According to ωB97M-V on a saddle from the learned potential OrbMol-v2, the gas-phase oxidative-addition pathway from Pt(CH3)2(CO)2 + N2H4 to Pt(CH3)2(NH2)2(CO)2 (remark: not checked against measurements; DFT didn't confirm this saddle) has an electronic energy of the singlet transition state relative to the separated reactants of 354.2 kJ mol⁻¹.

At the PBE0-D3(BJ) on a saddle from the learned potential OrbMol-v2 level, the gas-phase oxidative-addition pathway from CoCl2 + H2O to CoH(OH)Cl2 (remark: not checked against measurements; DFT didn't confirm this saddle) shows a transition-state electronic energy relative to the separated reactants (quartet path) of 227.4 kJ/mol.

According to ωB97M-V on a saddle from the learned potential OrbMol-v2, the protonolysis reaction Rh(NH2)3F3(g) + NH3(g) → Rh(NH2)4F2(g) + HF(g) (remark: not checked against measurements; DFT didn't confirm this saddle; spin-contaminated) has a saddle-point electronic energy relative to the reactant asymptote on the doublet potential energy surface of 89.0 kJ mol⁻¹.

At the PBE0-D3(BJ) on a saddle from the learned potential OrbMol-v2 level, the gas-phase silylation of the tantalum complex Ta((CH3)3CN)(N(CH3)2)3 by SiHCl3 (products Ta((CH3)3CN)(N(CH3)2)2(SiCl3) + HN(CH3)2) (remark: not checked against measurements; DFT didn't confirm this saddle) shows a transition-state energy without ZPE or thermal corrections vs. the free reactants (singlet route, step 2 of 2) of 28.6 kJ mol⁻¹.

According to PBE0-D3(BJ) on a saddle from the learned potential OrbMol-v2, the gas-phase addition reaction Ru[C(CH2)3](CO)2 + PH3 → RuH(PH2)[C(CH2)3](CO)2 (tmm: trimethylenemethane) (remark: not checked against measurements; DFT didn't confirm this saddle) has a transition-state electronic energy relative to the separated reactants, triplet path of 87.2 kJ mol⁻¹.

At the PBE0-D3(BJ) on a saddle from the learned potential OrbMol-v2 level, the gas-phase formation of Ti(CH3)F3 and Ga(CH3)2F from TiF4 and Ga(CH3)3 via ligand exchange (remark: not checked against measurements; DFT didn't confirm this saddle) shows a transition-state energy without ZPE or thermal corrections vs. the free reactants (singlet route, step 2 of 2) of 4.1 kJ mol⁻¹.

According to ωB97M-V on a saddle from the learned potential OrbMol-v2, the gas-phase oxidative addition Rh(MeCp) + SiHCl3 → RhH(SiCl3)(MeCp) (remark: not checked against measurements; DFT didn't confirm this saddle) has a triplet-path energy of transition state 2 of 2 relative to the isolated reactants (electronic, no ZPE) of -132.3 kJ mol⁻¹.

According to ωB97M-V on a saddle from the learned potential OrbMol-v2, PtH(CH3)(cod)(g) + AlH3(g) → PtH2(cod)(g) + AlH2(CH3)(g) (cod: 1,5-cyclooctadiene) (remark: not checked against measurements; DFT didn't confirm this saddle) has a transition-state energy without ZPE or thermal corrections vs. the free reactants (singlet route, step 2 of 2) of -93.7 kJ mol⁻¹.

At the r2SCAN-D4 on a saddle from the learned potential OrbMol-v2 level, the gas-phase protolysis Rh(hfac)(CO)2 + (CH3)2NNH2 → Rh(CH3N(CH3)NH)(CO)2 + Hhfac (Hhfac: hexafluoroacetylacetone (enol), hfac: hexafluoroacetylacetonate) (remark: not checked against measurements; DFT didn't confirm this saddle) shows a transition-state energy without ZPE or thermal corrections vs. the free reactants (singlet route, step 2 of 2) of 10.4 kJ mol⁻¹.

At the ωB97M-V on a saddle from the learned potential OrbMol-v2 level, the protonolysis reaction WH2Cl4(g) + H2(g) → WH3Cl3(g) + HCl(g) (remark: not checked against measurements; DFT didn't confirm this saddle) shows an electronic energy of the singlet transition state relative to the separated reactants of 64.4 kJ mol⁻¹.

At the r2SCAN-D4 on a saddle from the learned potential OrbMol-v2 level, the gas-phase ligand exchange Ti(N(CH3)2)2Cl2 + Zn(C2H5)2 → Ti(N(CH3)2)2(C2H5)Cl + Zn(C2H5)Cl (remark: not checked against measurements; DFT didn't confirm this saddle) shows an electronic energy of the singlet transition state relative to the separated reactants of -14.0 kJ mol⁻¹.

According to PBE0-D3(BJ) on a saddle from the learned potential OrbMol-v2, the gas-phase oxidative addition NbHCp2 + SiH4 → NbH2(SiH3)Cp2 (remark: not checked against measurements; DFT didn't confirm this saddle) has a triplet-path energy of transition state 1 of 2 relative to the isolated reactants (electronic, no ZPE) of 90.8 kJ mol⁻¹ and a triplet-path energy of transition state 2 of 2 relative to the isolated reactants (electronic, no ZPE) of 105.7 kJ mol⁻¹.